In2AlP3 in I-4m2 by a model fitted to full electron-phonon transport (PBEsol, on bands fitted to HSE06's) -> highest direction-averaged electron power factor (PF), modelled by a fit to full matrix elements 12 μW/(cm K²)
tetragonal Zn4TeSe2S in I-42m by a model fitted to full electron-phonon transport (PBEsol, on bands fitted to HSE06's) -> highest direction-averaged electron power factor (PF), modelled by a fit to full matrix elements 5.4 μW/(cm K²)
MgZnSe2 in P-4m2, carriers: electrons by a model fitted to full electron-phonon transport (PBEsol, on bands fitted to HSE06's) -> highest direction-averaged electron power factor (PF), modelled by a fit to full matrix elements 4.1 μW/(cm K²)
Ba2Pb3O8 in C2/m by a model fitted to full electron-phonon transport (PBEsol, on bands fitted to HSE06's) -> highest direction-averaged electron power factor (PF), modelled by a fit to full matrix elements 2.6 μW/(cm K²)
orthorhombic NbTl2RbO4 in Imm2 by a model fitted to full electron-phonon transport (PBEsol, on bands fitted to HSE06's, with spin-orbit coupling) -> highest direction-averaged electron power factor (PF), modelled by a fit to full matrix elements 2.1 μW/(cm K²)
tetragonal AlCdHgAgS4 in I-4, carriers: electrons by a model fitted to full electron-phonon transport (PBEsol, on bands fitted to HSE06's) -> highest direction-averaged electron power factor (PF), modelled by a fit to full matrix elements 3.9 μW/(cm K²)
trigonal DyK3Sb2O6 in P-3m1 by a model fitted to full electron-phonon transport (PBEsol, on bands fitted to HSE06's) -> highest direction-averaged electron power factor (PF), modelled by a fit to full matrix elements 3.1 μW/(cm K²)
hexagonal Ga2CuAgO4 in P-6m2 by a model fitted to full electron-phonon transport (PBEsol, on bands fitted to HSE06's) -> highest direction-averaged electron power factor (PF), modelled by a fit to full matrix elements 7.0 μW/(cm K²)